DFT results

Ti₅Cu in Cmmm was studied in PET-OMAD-S (machine-learned potential) (remark: doubtful: it relaxed to a cell whose proportions differ from the given one's by over 8%), where its volume equals 15.6 A^3/atom. Within rVV10, MgBiSbF₈ in Cm is found to have a volume of 14.4 A^3/atom. Within r²SCAN+D3(BJ), SrZrP2O8 in C2/m is found to have a volume of 13.7 A^3/atom. Within MACE-MPA-0 (machine-learned potential), Rb2TlInO4 in P2/m is found to have a volume of 16.8 A^3/atom.